Crystal & Space group & System & Theory & Result & measured \\
\hline
Ge & P43212 & (100) surface, 11.9 Å film, hydrogen-capped & LAK & ionization energy 5.09 eV & - \\
NbW$_4$MoC$_6$ & P$\bar{6}$m2 & neutral tungsten-site vacancy (site 2 of 2), 48-atom cell, chemical potentials of the pure elements & PET-MAD-S 1.6 (machine-learned potential) & formation energy 5.93 eV & - \\
Sr$_2$In$_3$ & Fdd2 & - & r²SCAN & formation energy -0.55 eV/atom & - \\
delafossite CuAlO$_2$ & R$\bar{3}$m & aluminum-site silver, 1 in every 16 substituted & HSE & calculated widest gap near the Fermi level 2.247 eV; calculated gap between filled and empty levels 1.042 eV; net spin moment of the cell 2 μB; largest spin moment on one atom 0.779 μB & - \\
europium gold zinc germanide (EuAuZn₂Ge) & Fmm2 & - & GGA-PBEsol & density of states within about 0.4 eV of the Fermi level 1.575 states/eV per atom; spin polarisation near the Fermi level 80.12 %; shear modulus (Hill average) 36.37 GPa; Young's modulus (Hill average) 95.25 GPa; largest spin moment on one atom 6.724 μB; Poisson's ratio (Hill average) 0.310 & - \\
wurtzite BP & - & neutral boron-site vacancy, 36-atom host supercell & HSE & calculated widest gap near the Fermi level 0.841 eV; calculated gap between filled and empty levels 0.000 eV & undoped BP (adamantine, F-43m): band gap 2.0 eV (300 K) \\
La$_2$AsSb & P6$_3$/mmc & - & rev-vdW-DF2 & density of states within about 0.4 eV of the Fermi level 0.277 states/eV per atom & - \\
LaRu & P6$_3$/mmc & - & SOGGA & density of states within about 0.2 eV of the Fermi level 0.536 states/eV per atom; mean Fermi velocity 5.741 10⁵ m/s & - \\